When a pair made of a vanadium dopant on a Si site and a Mg dopant on a Si site in 4H-SiC (4H polytype, charge state -1, point group Cs) is calculated with r2SCAN (remark: the structure may be metastable in r2SCAN), the average Mg–C bond length over 4 bonds to the defect Mg is 2.090 Å and the total spin magnetic moment is 0 Bohr magnetons.